Q: What does derived from r2SCAN and from the RPA on formation and cohesion (on r2SCAN's orbitals) give for Pd$_{7}$Ge (space group Fm$\bar{3}$m)?
A: The unsigned error in the DFT E$_{form}$ relative to RPA is 0.02 eV per atom.

Task: estimate the r2SCAN result for Co$_{2}$MnO$_{6}$H (space group Cm) (remark: the magnetic order is undecided).
Answer: net magnetization 0.2 Bohr magnetons per atom

Q: What does LDA give for PtNi$_{4}$Co$_{3}$ (space group P4/mmm)?
A: The net magnetization is 1.0 Bohr magnetons per atom.

Task: estimate the r2SCAN+rVV10 result for BaCaCl4F16 (space group I-4).
Answer: volume 14 Å³ per atom

Q: What does r2SCAN give for ScAlSiO5 (space group P21/c)?
A: The mass density is 3.31 g/cm3, the energy relative to competing phases is 23 meV/atom and the E$_{coh}$ is 6.69 eV per atom.

Task: estimate the r2SCAN result for thio-LISICON Li$_{4}$GeS$_{4}$.
Answer: calculated smallest direct gap 3.05 eV
Experiment gives Li4GeS4 (Pnma) a band gap of 4.13 eV (orthorhombic).

Task: estimate the r2SCAN+rVV10 result for Cu$_{4}$OI$_{2}$ (space group I$\bar{4}$2m).
Answer: formation enthalpy -0.2 eV per atom

Q: What does GW (G0W0 from HSE06) give for SnZnNa$_{2}$O$_{4}$ (space group I$\bar{4}$2m)?
A: The calculated band gap is 4.6 eV.

Task: estimate the r2SCAN0 result for magnesium oxide.
Answer: calculated band gap 8.1 eV
In the lab, it shows a band gap of 7.8 eV (rock-salt, approximate).

Task: estimate the r2SCAN result for a (10$\bar{1}$) slab of CsK$_{4}$BaMg$_{8}$Ga$_{8}$(NO)F$_{48}$·2H$_{2}$O (space group P1).
Answer: surface energy σ 0.6 J/m²

Q: What does r2SCAN+rVV10 give for zinc diarsenide (space group I4$_{1}$/amd)?
A: The mass density is 5.31 g/cm3, the E$_{coh}$ is 2.72 eV per atom and the Fermi-level density of states is 0.25 per eV per atom.
When ZnAs2 (monoclinic, P21/c) is measured, the density is 4.94 g/cm³.

Task: estimate the derived from the RPA on formation and cohesion (on r2SCAN's orbitals) result for ordered W$_{0.5}$Mo$_{0.5}$S$_{4}$ (space group P1).
Answer: RPA-calculated energy of formation per atom of sulfur -0.64 eV